DFT results

According to r2SCAN ΔSCF, a vacant O site adjacent to a N dopant on an O site in bixbyite Y<sub>2</sub>O<sub>3</sub> (charge -1, atom: Y with 1 N at 2.23 Å and 4 O at 2.28 to 2.37 Å, 2.2 Å from the defect) (remark: such values missed their lab check, which had only other elements) has an Y 3d binding energy shift with respect to the corresponding site in the pristine bulk of -1.21 eV, an Y 3d core-level shift with respect to the site-averaged pristine bulk value of -1.13 eV, an initial-state Y 3d binding-energy shift with respect to the corresponding site in the pristine crystal of -0.63 eV and a final-state relaxation contribution to the Y 3d BE shift from the perfect-lattice value at the same site of -0.58 eV.